Computed values

formula; system; theory; remark; quadrupole coupling C_Q of ⁷¹Ga [MHz]
amorphous indium gallium zinc oxide with an atomic ratio of In:Ga:Zn = 1:4:1; "Ga atom (bonded to 4 O; 2.63 Å from the defect) at interstitial H (charge -1; as H on metal; nearest metals Ga at 1.7 Å, Zn at 1.9 Å, Ga at 2.5 Å, Ga at 2.6 Å and Ga at 3.2 Å)"; LAK on r2SCAN geometries; "such values missed their lab check; a learned potential made the glass; usually not the lowest form at this charge"; 13.2